First-principles data

Within rev-vdW-DF2, the reaction Rh(EtCp)(cod)* + H* → Rh(cod)* + EtCpH* on Rh(111) precovered with 10.2 H per nm² (1.57 nm² cell, EtCpH: 1-ethylcyclopentadiene, cod: 1,5-cyclooctadiene) (remark: this method missed its lab check on clean surfaces' barriers; the barrier may be too high, as the path starts above the reactants' lowest state; the path may rise further; a lower path may have been missed; only an estimate, as no saddle converged) is found to have an E_act vs. separately adsorbed reactants of 1.21 eV.

the reaction Ir(EtCp)(cod)* + O* → Ir(EtCp)* + cyclo[CH(O)CH2CH2CHCHCH2CH2CH]* on Ir(111) precovered with 5.0 O per nm² (1.61 nm² cell, cod: 1,5-cyclooctadiene) was studied in rev-vdW-DF2 (remark: this method missed its lab check on clean surfaces' barriers; DFT didn't follow the whole path), where its E_act vs. separately adsorbed reactants equals 2.25 eV.